First-principles data

r²SCAN-D4//ωB97X-D3(BJ) gives the gas-phase dissociative electron attachment e⁻ + Si(OMe)3(OtBu) → Si(OMe)2(OtBu) + OCH3⁻ (remark: not checked against measurements) a thermodynamic energy threshold E_thr at 0 K of 3.58 eV.
HSE06-D3//r²SCAN+rVV10 gives Cl adsorbed on Si(100)-(2×1):H, one H per dimer atom (areal density of adsorbates: 0.85 nm⁻²) (remark: not checked against measurements; a bond of the surface opens) an E_slab+ads − E_slab − E_ads,free of -2.04 eV and a ΔE_ads relative to ½ Cl₂(g) of -0.73 eV.
DFT-r2SCAN predicts that a Ga atom (bonded to 4 O; 3.58 Å from the defect) at an O vacancy holding two H (charge +2; as one H on metal and a hydroxyl; the missing O was bonded to 2 In and 1 Ga; nearest metals Ga at 1.8 Å, In at 2.3 Å, In at 2.4 Å, Ga at 3.2 Å and In at 3.4 Å) in a-InGaZnO₄ (low density, 5.24 g/cc) (remark: such values missed their lab check; a learned potential made the glass) has a gallium-71 quadrupolar coupling C_Q of 23.4 MHz and an electric field gradient asymmetry parameter of 0.87.
RPBE on r²SCAN geometries gives Ni replacing Cu (Ni_Cu) in copper dialuminide (No. 140) (remark: not checked against measurements) a Ni impurity formation energy, referenced to bulk Ni and bulk Cu of -0.88 eV.
DFT-r2SCAN gives a Ga atom (bonded to 4 O; 3.54 Å from the defect) at an O vacancy holding one H (charge +1; as H on metal; the missing O was bonded to 3 In; nearest metals In at 2.0 Å, In at 2.2 Å, In at 2.5 Å, Ga at 3.4 Å and In at 3.4 Å) in amorphous In-Ga-O with In:Ga = 1:1 (remark: such values missed their lab check; a learned potential made the glass) a gallium-71 quadrupolar coupling C_Q of 27.1 MHz and an electric field gradient asymmetry parameter of 0.73.
RPBE//rev-vdW-DF2 predicts that the reaction cyclo[C(CH3)CH2CH2CHCH]* → MeCpH* + H* on Ir(111) (MeCpH: 1-methylcyclopentadiene) has an activation barrier relative to the adsorbed reactant of 0.44 eV.
PBEsol + Landauer transport predicts that the asymmetric 52.2° grain boundary (5 -11 3)/(-5 -9 7) (Σ31) in L12 Al3Sc (remark: the same calculation in r2SCAN missed its lab check on pure metals' clean boundaries) has an areal resistance of 1.88 fΩ m², a mean electron reflection probability for incidence from the (5 -11 3) grain of 52.1 %, a mean electron reflection probability for incidence from the (-5 -9 7) grain of 50.8 % and a Landauer G/A of 0.2733 ×10¹⁵ S/m².
r²SCAN+rVV10 gives one K atom on free-standing monolayer 1H-WSe2 with two Se vacancies, one in each face and as close as they can be (at the transition state for passing through) (remark: the top is a crossing of two electronic states; the highest hop lies on one face, not in the crossing) a perpendicular distance from the mid-plane of the sheet of 2.27 Å, a QTAIM charge of K of 0.84 e, a Hirshfeld magnetic moment of K of 0.00 Bohr magnetons, a N↑ − N↓ of 1 Bohr magnetons, a distance of closest approach between K and Se atoms of 3.41 Å and a distance of closest approach between K and W atoms of 3.65 Å.
r²SCAN ΔSCF on r²SCAN+rVV10 geometries gives a surface Si atom (bonded to 4 N, and to N of the adsorbate; 1.7 Å below the adsorbate-free surface's top heavy atom) beside intact adsorbed N2H4 on amorphous Si₃N₄ with areal densities of 4.3 × 10¹⁴ NH₂/cm² and 4.3 × 10¹⁴ NH/cm² (adsorbed at an areal density of 0.86/nm²) (remark: its lab check passed, but had no case like this; one small patch, and a learned potential made the glass; the surface is metastable, as it has a lower form) a BE(Si 2p3/2) relative to E_vac of the surface prior to adsorption (single-line experimental calibration) of 105.39 eV, a Si 2p3/2 core-level shift with respect to the substrate line of 0.15 eV, a Si 2p3/2 CLS in the initial-state approximation, relative to the substrate peak of 0.15 eV and a Si 2p3/2 XPS shift due to final-state effects, measured from the substrate's own peak of 0.00 eV.
dielectric-dependent range-separated hybrid r²SCAN predicts that Rh on Mo's site in free-standing monolayer 2H-MoS2 (remark: such values missed their lab check) has an acceptor level (0/−) above Ev of 1.92 eV, an acceptor level (0/−) below Ec of 0.83 eV and a defect level ε(0/-1) with respect to the vacuum level of -4.74 eV.
ωB97M-V//ωB97X-D3(BJ) predicts that the gas-phase dissociation AlCl2(NHtBu)⁺ → AlCl(NHtBu)⁺ (rearranged) + Cl (remark: not checked against measurements) has a ΔE_diss(0 K) of 2.95 eV.
r²SCAN+rVV10 predicts that a freestanding (010)-oriented monoclinic HfO₂ (P21/c) thin film with a thickness of 6 cation layers (NH₃ coverage of 2 per 26 Å² on each side) (remark: not checked against measurements) has a separation of cation layers 1 and 2 (layer 1 outermost, mean of the two faces) of 2.593 Å, a separation of cation layers 2 and 3 (layer 1 outermost, mean of the two faces) of 2.597 Å and a separation of cation layers 3 and 4 (layer 1 outermost, mean of the two faces) of 2.589 Å.
DFT-PBEsol predicts that the [1-10](118) symmetric tilt grain boundary in C11b-type MoSi₂ (remark: not checked against measurements) has an interfacial work of separation of 3.47 J/m².
B3LYP-D4/C-PCM gives the second transition state in the aqueous oxidation of the Si-Si bond of SiH2(OH)-SiH2BH3⁻ (a cluster model of boron-doped silicon) by peracetic acid (3 further explicit waters, etchant at 1 mol/L, multistep oxidation; at this point: 2 Si-O bonds form, Si-Si breaks and O-O breaks) a Si-Si bond distance (bond to the leaving group) of 2.443 Å, an imaginary frequency magnitude of 490 cm-1, an incipient Si–O bond length of 2.876 Å and an attack angle relative to the bond to the leaving group of 108 degrees.
scalar-relativistic r²SCAN predicts that the Sc–Sc pair (neutral atoms, isolated) (lowest electronic state found, classical scattering by the repulsive part of the potential, Sc striking Sc at rest, by laboratory energy) (remark: not checked against measurements) has a nuclear stopping cross section at 200 eV of 333 eV Å², a nuclear stopping cross section at 600 eV of 577 eV Å², a nuclear stopping cross section at 2000 eV of 964 eV Å² and a nuclear stopping cross section at 6000 eV of 1330 eV Å².
rev-vdW-DF2 gives SiF₃ on Si-terminated Mo₅Si₃(110) a shortest Si-Mo distance (adsorbate Si, surface Mo) of 2.48 Å, a shortest F-Mo distance (adsorbate F, surface Mo) of 2.43 Å and a maximum F-Si bond length within the adsorbate of 1.67 Å.
ωB97X-D3(BJ) gives the gas-phase ligand-exchange pathway from SiCl(CH₃)₃ + SiH₃N(CH₃)₂ to Si(CH₃)₃(N(CH₃)₂) + SiH₃Cl a ΔS‡(298 K, 1 bar) relative to separated reactants on the singlet surface of -212.0 J/(mol K) and a zero-point energy of the singlet transition state relative to the separated reactants of 13.2 kJ mol⁻¹.
CCSD(T)//ωB97X-D3(BJ) gives the gas-phase dissociative electron attachment e⁻ + AsH2(SiMe3) → AsH(SiMe3)⁻ + H (remark: not checked against measurements) a thermodynamic energy threshold E_thr at 0 K of 1.48 eV.
RPBE//r²SCAN+rVV10 gives the reaction Ru(dmbd)(CO)3 → Ru(dmbd)(CO)2* + CO* (dissociative adsorption; dmbd = 2,3-dimethylbutadiene) on pristine Ru(0001) surface (1.01 nm² surface cell) (remark: not checked against measurements) an adsorption energy before reaction (negative if bound) of -0.80 eV, an energy of the product relative to the separated reactants of -0.77 eV and an E_rxn at the most stable site found (product vs. separated reactants) of -1.49 eV.
RPBE//rev-vdW-DF2 gives SiH3 adsorbed on Ni-terminated δ-Ni2Si(100) (axes b < a < c) precovered with 1.9 (EtCp) per nm² (surface cell area 1.57 nm²) (remark: the same calculation in rev-vdW-DF2 missed its lab check on clean surfaces) a formation energy relative to SiH₄(g) and H₂(g) of -0.19 eV.
ωB97M-V//ωB97X-D3(BJ) predicts that gaseous (CF3)2COH (remark: not checked against measurements) has an IE_ad of 8.68 eV.
DFT-r2SCAN gives Si substituting for Al at the coincidence interface of NiAl(110) with Ta-terminated WC-type TaN(0001) (one solute atom per 1.51 nm², matched at 13:20 surface cells, rotated by 16.1°, TaN strained by 1.5% and -0.6%) (remark: this method missed its lab check; an idealized interface, with no sites tried inside the TaN; the host has moments that may be an artifact; the conductor would break within itself first) a Rice-Wang embrittlement energy per solute atom, signed negative for embrittlers and positive for cohesion enhancers, solute ending up on the TaN fracture surface of 2.32 eV and a solute effect on work of separation, ΔW_sep per unit area, solute on the TaN cleavage surface of 0.25 J/m².
DFT-r2SCAN gives wurtzite AlN with Sc on 41.7% of the cation sites ((0001) film at 0% biaxial strain, one quasi-random Al28Sc20N48 cell) (remark: not checked against measurements) a longitudinal sound velocity v33^D of 8.32 km s⁻¹.
CCSD(T)//ωB97X-D3(BJ) gives the gas-phase dissociative ionization e⁻ + YHEt2 → YHEt + C2H5⁺ + 2 e⁻ (remark: not checked against measurements) a thermodynamic energy threshold E_thr at 0 K of 10.98 eV.